Simulation summary

crystal	symmetry	case	theory	result
CoC4N2H4Cl2	-	sheet	HSE06	electron affinity 3.61 eV
Ca2Pd2Ag	Immm	(100) surface, 4.5 Å film	HSE06	work function 3.28 eV
Y4Sc3(101)	I4/mmm, tetragonal	6.8 Å film	PBEsol	mean distance to the nearest neighbour 3.172 Å; distance between the film's outermost nuclei 6.263 Å; shortest distance between two atoms 3.032 Å
Cd2HgSe3	R3, rhombohedral	neutral cadmium-on-mercury antisite defect (site 2 of 2), 24-atom cell, from the pure elements	r2SCAN+D3(BJ)	formation energy -1.02 eV